PBEsol+DMFT at 600 K with a fixed double counting run on monoclinic V2BeP (space group #11) finished: percentage of magnetic-ion-derived states at the poorer edge of the DMFT gap E_g, reported as 0 if E_g is zero or set by a wide band = 0.00 %